Calculated properties

Crystal	Space group	Case	Functional	Remark	Result
Cu<sub>2</sub>O(110) [Pn-3m]/Sc<sub>2</sub>Te<sub>3</sub>(001) [Fddd]	-	-	r2SCAN+rVV10	-	work of separation W<sub>sep</sub> 1.11 J m⁻²; interface dipole potential 0.25 eV
Ra<sub>3</sub>Yb<sub>2</sub>O<sub>5</sub>Te	P4/mmm	-	r2SCAN meta-GGA	-	electric field gradient V<sub>zz</sub> at Te 14.2 ×10²¹ V/m²; η<sub>Q</sub>(Te) 0.00
Pd2Pt	P-3m1	-	r2SCAN meta-GGA	-	spin stiffness D 548 meV Å²; exchange stiffness parameter 5.2 pJ/m
ZnInON	Pca21	-	r2SCAN meta-GGA	-	polaron effective mass m<sub>p</sub>* (holes) 2.9 m₀
non-crystalline O-Zr (33.3 at.% Zr, balance O)	-	point defect Co<sub>Zr</sub>, mean value for the sites sampled	HSE06 hybrid DFT	this method missed its lab check; a learned potential made the glass	ε<sub>vert</sub>(-1→-2) − E<sub>VBM</sub> 3.42 eV; E<sub>C</sub> − E<sub>t</sub>, vertical transition -1 → -2 1.79 eV; ε<sub>vert</sub>(-2→-1) − E<sub>VBM</sub> 1.15 eV; E<sub>C</sub> − E<sub>t</sub>, vertical transition -2 → -1 4.06 eV; ε<sub>vert</sub>(-3→-2) − E<sub>VBM</sub> 3.83 eV; E<sub>C</sub> − E<sub>t</sub>, vertical transition -3 → -2 1.38 eV
Rb2Li2SiO4	P-1, No. 2	lithium-on-rubidium antisite, 2i site at (0.29, 0.73, 0.02), under the growth conditions most favorable for the defect	r2SCAN with HSE06 band edges	-	formation energy in the +1 charge state with the Fermi level at the valence band maximum -0.28 eV; formation energy in the 0 charge state with the Fermi level at the valence band maximum 0.83 eV
Sr2AuIn7	P4mm	-	r2SCAN meta-GGA	-	electric field gradient V<sub>zz</sub> at Au -12.6 ×10²¹ V/m²; η<sub>Q</sub>(Au) 0.00; magnitude of e²qQ/h at the Au site 166 MHz; highest nuclear quadrupole resonance frequency of gold 83.1 MHz
lithium copper mercury fluoride (Li<sub>2</sub>CuHgF<sub>8</sub>)	C2/m	-	r2SCAN meta-GGA	-	η<sub>Q</sub>(Li) 0.64; electric field gradient V<sub>zz</sub> at Cu -24.2 ×10²¹ V/m²
silver metagermanate	P2<sub>1</sub>2<sub>1</sub>2<sub>1</sub>	point defect Sb<sub>Ge</sub>, μ<sub>i</sub> fixed by the host's decomposition phases	r2SCAN with HSE06 band edges	-	formation energy (E<sub>F</sub> = E<sub>g</sub>/2) 1.55 eV
Cr-Al-Sn compound Cr<sub>6</sub>AlSn	R-3	-	r2SCAN with spin–orbit coupling	-	orbital moment μ<sub>L</sub> of Cr for spins parallel to the c axis -0.010 μ_B; orbital contribution to the Cr magnetic moment with spins oriented along the a axis -0.011 μ_B
SrAl2Se4	Cccm	electrons	r2SCAN with spin–orbit coupling	-	largest ratio of power factor to scattering time at 600 K 36 ×10¹⁰ W/(m K² s); largest ratio of power factor to scattering time at 900 K 51 ×10¹⁰ W/(m K² s)
In2Se3-oct on MoO3	-	-	r2SCAN+rVV10	unreliable, as it has next to no gap	interlayer distance d 2.919 Å; interface dipole energy -0.048 eV
Ba<sub>2</sub>V<sub>4</sub>Te<sub>3</sub>O<sub>18</sub>	C2/c	with r2SCAN cell and atomic positions	G₀W₀@r2SCAN, plus r2SCAN's shift by spin-orbit coupling	-	computed smallest direct gap 4.73 eV
barium palladium nitride (Ba<sub>8</sub>PdN<sub>2</sub>)	C2/m	-	r2SCAN+rVV10	-	relative change in magnetic moment per unit volumetric strain, (dM/M)/(dV/V) -0.76
Y-Au-Ga compound Y<sub>5</sub>AuGa<sub>2</sub>	I4/mcm	197Au Mössbauer spectrum	r2SCAN meta-GGA	-	nuclear quadrupole splitting of Au -0.67 mm/s; electric field gradient V<sub>zz</sub> at Au -6.35 ×10²¹ V/m²; η<sub>Q</sub>(Au) 0.00
amorphous In2O3	-	N on O's site	HSE06 hybrid DFT	this method failed its lab check; a learned potential made the glass	standard deviation over sites of the +1/0 transition level above the valence band edge 0.52 eV; standard deviation over sites of the 0/-1 transition level above the valence band edge 0.29 eV; standard deviation over sites of the +1/-1 transition level above the valence band edge 0.21 eV
La-Ir-Au compound La<sub>4</sub>IrAu<sub>2</sub>	C2/m	-	r2SCAN meta-GGA	-	magnitude of e²qQ/h at the Au site 339 MHz; highest nuclear quadrupole resonance frequency of gold 178 MHz
yttrium iridium germanide (Y<sub>4</sub>IrGe<sub>8</sub>)	Pmm2	193Ir Mössbauer spectrum	r2SCAN meta-GGA	-	nuclear quadrupole splitting of Ir 0.32 mm/s; electric field gradient V<sub>zz</sub> at Ir 2.02 ×10²¹ V/m²; η<sub>Q</sub>(Ir) 0.36
barium indium tantalate	Fm-3m	point defect V<sub>In</sub>	r2SCAN with HSE06 band edges	-	unpaired electron count at charge 0 1; unpaired electron count at charge -1 0.00
titanium chromium cobalt germanide (Ti<sub>4</sub>CrCo<sub>10</sub>Ge<sub>5</sub>)	R-3m	-	r2SCAN with spin–orbit coupling	-	orbital moment μ<sub>L</sub> of Cr for spins parallel to the c axis -0.009 μ_B; orbital contribution to the Cr magnetic moment with spins oriented along the a axis -0.006 μ_B
sodium manganese indium selenide (Na<sub>4</sub>MnIn<sub>3</sub>Se<sub>8</sub>)	R-3m	-	r2SCAN with spin–orbit coupling	-	anisotropy constant K -0.025 MJ/m³; magnetocrystalline anisotropy energy -0.059 meV per magnetic atom
La<sub>4</sub>C<sub>2</sub>S	C2/m	-	r2SCAN+rVV10	-	formation energy from the elements -0.86 eV per atom
Sc-Co-Ir-Ga compound ScCoIrGa	F-43m	193Ir Mössbauer spectrum	r2SCAN meta-GGA	-	nuclear quadrupole splitting of Ir -0.20 mm/s; electric field gradient V<sub>zz</sub> at Ir -1.28 ×10²¹ V/m²; η<sub>Q</sub>(Ir) 0.00
Tb<sub>3</sub>WO<sub>6</sub>(BO<sub>3</sub>)	P6<sub>3</sub>	point defect W<sub>i</sub>	r2SCAN with HSE06 band edges	further charges may be stable; 4f levels left out	(6+/5+) thermodynamic transition level above the valence band edge 1.80 eV; (6+/5+) thermodynamic transition level below the conduction band edge 3.06 eV; (5+/4+) thermodynamic transition level above the valence band edge 1.92 eV; (5+/4+) thermodynamic transition level below the conduction band edge 2.94 eV; (4+/3+) thermodynamic transition level above the valence band edge 3.00 eV; (4+/3+) thermodynamic transition level below the conduction band edge 1.86 eV
BaAuSF	Cmme	-	r2SCAN meta-GGA	-	electric field gradient V<sub>zz</sub> at Au -42.8 ×10²¹ V/m²; η<sub>Q</sub>(Au) 0.66
Hf-Co-Ir compound Hf<sub>2</sub>CoIr	P4/mmm	-	r2SCAN with spin–orbit coupling	-	anisotropy constant K 0.53 MJ/m³; magnetocrystalline anisotropy energy 0.22 meV per magnetic atom
hafnium gold carbide (Hf<sub>2</sub>AuC)	R-3m	-	r2SCAN meta-GGA	-	electric field gradient V<sub>zz</sub> at Au -45.8 ×10²¹ V/m²; η<sub>Q</sub>(Au) 0.00
Zr<sub>3</sub>NiIrAuZn<sub>3</sub>	P-6	-	r2SCAN meta-GGA	-	electric field gradient V<sub>zz</sub> at Au 19.0 ×10²¹ V/m²; η<sub>Q</sub>(Au) 0.00; magnitude of e²qQ/h at the Au site 252 MHz; highest nuclear quadrupole resonance frequency of gold 126 MHz
non-crystalline Te<sub>0.86</sub>In<sub>0.14</sub>	-	-	r2SCAN+rVV10	-	ΔE<sub>form</sub> -0.039 eV per atom
ZnAl<sub>2</sub>Se<sub>4</sub>(100) [I-4] on top of CsPbF<sub>3</sub>(100) [Pm-3m]	-	-	r2SCAN+rVV10 with HSE06 band edges	this method missed its lab check	CBM of the film relative to the substrate -2.51 eV
Cr-Ni-Rh compound CrNi<sub>2</sub>Rh	P4/mmm	-	r2SCAN with spin–orbit coupling	-	orbital moment μ<sub>L</sub> of Cr for spins parallel to the c axis 0.005 μ_B; orbital moment μ<sub>L</sub> of Rh for spins parallel to the c axis 0.049 μ_B; orbital contribution to the Cr magnetic moment with spins oriented along the a axis -0.002 μ_B; orbital contribution to the Rh magnetic moment with spins oriented along the a axis 0.049 μ_B
silver zinc gallium telluride (AgZnGaTe<sub>3</sub>)	Cm	-	r2SCAN+rVV10	-	r.m.s. amplitude of vibration of silver parallel to the a axis at 298 K 0.159 Å; b-axis RMS displacement of Ag at 298 K 0.176 Å; root-mean-square displacement of silver along the c axis at 298 K 0.161 Å; r.m.s. amplitude of vibration of zinc parallel to the a axis at 298 K 0.137 Å; b-axis RMS displacement of Zn at 298 K 0.137 Å; root-mean-square displacement of zinc along the c axis at 298 K 0.137 Å